1. zinc-blende SiGe, (110) facet, 7.9 Å slab, dangling bonds saturated with H: PW91 electron affinity (EA) 3.39 eV
2. In$_{3}$AlGaN$_{2}$As$_{3}$ (Cm, monoclinic), (010) facet, 3.9 Å slab: r2SCAN electron affinity (EA) 3.57 eV
3. MgPbO$_{2}$ (P4/nmm, tetragonal), (100) facet, 8.0 Å slab: PBEsol electron affinity (EA) 3.16 eV
4. InI (Cmcm, orthorhombic), 2D sheet, 1L nanosheet: r2SCAN electron affinity (EA) 2.48 eV